r2SCAN+rVV10 run on α-cristobalite SiO2(101) with a single-silanol density of 4.9 nm⁻², gain peak (mostly the antisymmetric deformation of CH3 bonded to Si) in the infrared difference spectrum (after less before, reacting groups only, field normal to the surface, 20 cm-1 line width) of the step O-H* + SiMe3(NC4H8) → O-SiMe2(NC4H8)* + CH4, 1.6 nm² surface cell (remark: such values missed their lab check in r2SCAN+rVV10; the product may have lower forms) finished: ν̃_harm = 1448 cm^-1